First-principles data

Compound & Symmetry & Functional & Density-of-states mass of the electrons [mₑ] & Density-of-states mass of the holes [mₑ] & Electron mass in the lightest direction [mₑ] & Electron mass in the heaviest direction [mₑ] & Distance from the electrons' edge to the other spin's [eV] & Holes' least distance to the next band, among the states near their edge [eV] \\
\hline
TlAl$_3$(BO$_3$)$_4$ & No. 155 & r²SCAN+rVV10 & 0.53 & 24.19 & 0.51 & 0.63 & 0.00 & 0.15 \\